First-principles data

## As substituting for Si at the coincidence interface of tetragonal MoSi2(110) with β-Si3N4(0001), one solute atom per 0.53 nm², matched at 3:1 surface cells, rotated by 29.9°, Si3N4 strained by 3.1% and 2.8%
DFT (PBEsol) results
remark: the same calculation in r2SCAN missed its lab check; an idealized interface, with no sites tried inside the Si3N4; the fracture surfaces are metastable
effect of solute on work of separation, per solute atom, Rice-Wang (positive = cohesion-enhancing, negative = embrittling), MoSi2-side fracture surface carrying the solute: 0.12 eV

## W replacing one Se atom in an isolated Janus WSSe monolayer of 2H type
hybrid DFT (HSE06) results
remark: such values missed their lab check
(2+/+) double donor level above the valence band: -0.50 eV
(2+/+) double donor level below the conduction band: 2.74 eV
(+2/+1) charge transition level relative to the vacuum level: -6.32 eV
(+/0) donor level above the valence band: 0.79 eV
(+/0) donor level below the conduction band: 1.45 eV
(+1/0) charge transition level relative to the vacuum level: -5.02 eV